Calculated properties

DFT (r2SCAN) predicts that MgRuSi (space group P4/nmm) has a cell volume per atom of 16.6 Å³ per atom.